Simulation summary

Calculations on an O vacancy with added 2 H (charge 0; at the interface; nearest its centre are Si at 1.2 Å, H at 1.5 Å and O at 1.5 Å) in a stack of HfO2/Si(001) stack with PBEsol on HSE06 geometries (remark: atoms' shifts narrowly missed their lab check; one small model of the interface) yield a defect-induced initial-state Hf 4f core-level shift for one atom 3.5 Å from the defect center of 0.28 eV, a defect-induced initial-state O 1s core-level shift for one atom 3.6 Å from the defect center of -0.02 eV, a defect-induced initial-state O 1s core-level shift for one atom 3.9 Å from the defect center of 0.03 eV, a defect-induced Si 2p core-level binding energy shift (initial-state approximation, mean of 2 atoms at 3.9 Å from the defect centre) of 0.06 eV, a defect-induced initial-state O 1s core-level shift for one atom 4.0 Å from the defect center of 0.02 eV and a defect-induced Si 2p core-level binding energy shift (initial-state approximation, mean of 2 atoms at 4.6 Å from the defect centre) of -0.07 eV. With r2SCAN, we obtain for elemental ruthenium (Ru) (space group Fm-3m, cubic) (under uniaxial compression along [111], all other stress components relaxed) (remark: past the first instability in r2SCAN) a relative volume change at 6% compressive strain of -3.3 %, a relative volume change at 8% compressive strain of -4.1 %, a relative volume change at 10% compressive strain of -4.6 %, a relative volume change at 12% compressive strain of -4.8 %, a relative volume change at 14% compressive strain of -4.2 % and a relative volume change at 15% compressive strain of -3.6 %. With collision theory for hard spheres 5 Å across, we obtain for In(CH3)Cl2 + Al(CH3)3 → In(CH3)2Cl + Al(CH3)2Cl (gas-phase ligand exchange) (remark: not checked against measurements; no saddle was found, and the real rate may be far lower; the pair may be trapped as a complex) a log10 k_∞ at 100 °C (upper limit, k_∞ in cm³ molecule⁻¹ s⁻¹) of -9.5, a log10 k_∞ at 200 °C (upper limit, k_∞ in cm³ molecule⁻¹ s⁻¹) of -9.5, a log10 k_∞ at 300 °C (upper limit, k_∞ in cm³ molecule⁻¹ s⁻¹) of -9.4 and a log10 k_∞ at 400 °C (upper limit, k_∞ in cm³ molecule⁻¹ s⁻¹) of -9.4. Calculations on N on O's site next to a vacancy of Y in cubic Y2O3 (space group Ia-3) (charge +1, spin 1/2, on the Y site with 6 O at a mean 2.28 Å, about C1 symmetry, nucleus: N with 2 O at 1.36 Å and 2 Y at 2.87 to 2.94 Å, part of the defect and with the most spin) with DD-PBE0 on HSE06 geometries yield a ¹⁴N isotropic hyperfine coupling constant of 44.2 MHz, an axial part b of the ¹⁴N hyperfine interaction (A∥ = a_iso + 2b) of 39.5 MHz, a ¹⁴N NQCC of 5.00 MHz and a ∫(ρ↑ − ρ↓) dV over the atom's Voronoi cell of 0.655 electrons. With ωB97M-V/SMD//B3LYP-D4, we obtain for the aqueous cleavage of the Si-Si bond of SiH(SiH3)2-SiH3 (a cluster model of silicon) by water (4 further explicit waters, in pure water, direct path with no adduct) (remark: this method missed its lab check; the change with temperature is unreliable) a Gibbs free energy barrier at 80 °C (largest rise from the reactants or any preceding minimum) of 156.7 kJ mol⁻¹, a log10 of the per-bond transition state theory rate in s⁻¹ at 80 °C in pure H2O of -10.3, a Gibbs free energy barrier at 160 °C (largest rise from the reactants or any preceding minimum) of 170.9 kJ mol⁻¹ and a log10 of the per-bond transition state theory rate in s⁻¹ at 160 °C in pure H2O of -7.7. With harmonic transition-state theory on optB88-vdW//rev-vdW-DF2, we obtain for the reaction cyclo[C(CH3)(SiH)CHCHCHCH]* → cyclo[C(CH3)(Si)CHCHCHCH]* + H* on Si-terminated HfSi(210) (axes b < c < a) (remark: the same calculation in rev-vdW-DF2 missed its lab check on barriers) a log10 k_fwd (s⁻¹) at 200 °C of 7.4, a log10 k_fwd (s⁻¹) at 300 °C of 8.5, a log10 k_fwd (s⁻¹) at 400 °C of 9.3 and a log10 of the reverse rate coefficient in s⁻¹ per surface site at 300 °C, for unit coverages of the reacting species of 11.1. Calculations on the removal of one surface atom as PdCl2(g) on initially bare Pd(100), after adsorbing 9.9 Cl per nm² (1.21 nm² cell) with r2SCAN+rVV10 (remark: not checked against measurements; an upper bound; its electronic state is in doubt; r2SCAN+rVV10's magnetism here may be an artefact) yield a minimum removal energy over the sites sampled, any ligands coming from the surface of 2.94 eV. Calculations on the ligand transfer F* + Sn(acac)2 → acac* + SnF(acac), which hands acac to the added Zn atom (originally bonded to 5 F) on ZnF2(110) with one added ZnF2 unit (1.65 nm² cell) with HSE06-D3(BJ)//r2SCAN+rVV10 (remark: r2SCAN+rVV10 missed its lab check on barriers; a higher saddle may lie on the way; a lower path may exist; the saddle covers only a later part of the step; the saddle covers only part of the step) yield an E_a,rev (from an intermediate) of 0.47 eV.